VTiGeC [P63mc] was studied in r2SCAN meta-GGA, where its formation energy per atom equals -0.71 eV per atom. Within r2SCAN+U, CrCm2SbO7 [Imma] is found to have a formation energy per atom of -2.80 eV per atom. Mg8Cu2In [C2/m] was studied in r2SCAN meta-GGA, where its formation energy per atom equals -0.02 eV per atom. TlHgGaF6 [P312] was studied in r2SCAN meta-GGA, where its formation energy per atom equals -2.26 eV per atom. NiCoV [Cmcm] was studied in r2SCAN meta-GGA, where its formation energy per atom equals -0.13 eV per atom. DyPt2Si2 [P4/nmm] was studied in r2SCAN meta-GGA, where its formation energy per atom equals -1.17 eV per atom. Within r2SCAN+rVV10, Nd5LiSe8 [I-4] is found to have a formation energy per atom of -2.14 eV per atom. ZnAuCuPd [F-43m] was studied in r2SCAN meta-GGA, where its formation energy per atom equals -0.29 eV per atom.